First-principles data

We ran BEEF-vdW against the same mixture relaxed again on hexagonal K3PtIn (space group P-6m2) (compare: mixture) and found that its formation energy from competing phases (BEEF-vdW) is -1 meV atom⁻¹. We ran BEEF-vdW against the same mixture relaxed again on orthorhombic LaV2B6 (space group Immm) (compare: mixture) and found that its formation energy from competing phases (BEEF-vdW) is 49 meV atom⁻¹.